Calculated properties

PBEsol gives La4N3H2F (P2/m) (remark: doubtful: the cell and its end members may not have kept one structure) a ΔH$_{mix}$ relative to La$_4$N$_3$F$_3$ (P2/m) and La$_4$N$_3$H$_3$ (P2/m) of 0.629 meV atom⁻¹. PET-MAD-S 1.6 (machine-learned potential) predicts that La$_4$N$_3$HF$_2$ (Pm) (remark: doubtful: the cell and its end members may not have kept one structure) has a ΔH$_{mix}$ relative to La$_4$N$_3$F$_3$ (P2/m) and La$_4$N$_3$H$_3$ (P2/m) of 6.316 meV atom⁻¹.